Computed values

trigonal Pt<sub>4</sub>NbS<sub>6</sub>Se<sub>4</sub> (P3m1), +2.4% uniaxial strain along [11-20] by HSE06 -> calculated bandgap energy 0.00 eV